r2SCAN run on an SnS-type monolayer of SnGeTe2 (Ge and Te above, Sn and Te below), in a form with no polar shift, on its own relaxed lattice (remark: not checked against measurements) finished: energy relative to the polar form = 93.46 meV per 4-atom cell